AgCuAl$_{3}$ (11$\bar{2}$0) in P3m1, No. 156, 4.2 Å slab / EAM (force field) / surface energy γ: 1.00 J/m2
orthorhombic InS (001), 5.9 Å slab / PBE+D4 (remark: doubtful: it includes the strain energy of another functional's geometry) / surface energy γ: 0.79 J/m2
Zn$_{3}$CdTe$_{4}$ in P6$_{3}$mc, No. 186 / GGA-PBEsol / formation energy from the elements: -0.39 eV atom⁻¹
WMoS2Se2 in Cm / PET-OMAD-S+D3(BJ) (machine-learned potential) / average volume per atom: 17.6 A^3/atom
Ga$_{2}$O$_{3}$, (100) thin film, approximately 12 Å thick, with In on the outermost Ga sites / HSE06+D3(BJ) / theoretical lowest direct band-gap energy E$_{dir}$: 3.746 eV
TlGaPAs in R3m, No. 160, Pb at the Ga position (Pb$_{Ga}$), 25% Pb doping / GGA-PBEsol / cell parameter a: 4.207 Å / unit-cell edge length c: 20.59 Å / mean dopant–neighbour distance over the 4 closest atoms: 2.704 Å / ΔV/V (per-atom volumes): 5.894 %
Mn$_{2}$SeTe in Cm, No. 8 / GGA-PBE / maximum site-projected spin moment: 4.070 μB
Hf3ZrS5Se3 in Pm, Cl substituting for S (site 3 of 5), 1 in 10 / PBE+D3(BJ) / theoretical width of the largest electronic gap close to E$_{F}$: 0.483 eV / theoretical energy gap between occupied and unoccupied states: 0.000 eV
BiSb$_{3}$Se$_{4}$Te$_{2}$, atomically thin sheet / GGA-PBEsol / electron affinity χ: 4.73 eV
SrZn$_{2}$Sb$_{2}$ in P$\bar{3}$m1, No. 164, neutral Sr vacancy (V$_{Sr}$), relative to the pure elements, supercell of 30 atoms / PBE+D3 (remark: doubtful: it includes the strain energy of another functional's geometry) / defect formation energy: 3.25 eV
Au$_{2}$Cu in P$\bar{3}$m1, No. 164, neutral N interstitial (N$_{i}$), 27-atom host supercell / GGA-PBE (remark: doubtful) / D(E) averaged from about 0.4 eV below to about 0.4 eV above E$_{F}$: 0.372 states/eV per atom
GeSiO$_{4}$ (100) in Pmn2$_{1}$, No. 31, 4.2 Å slab / MACE-MPA-0 (machine-learned potential) / surface energy γ: 1.76 J/m2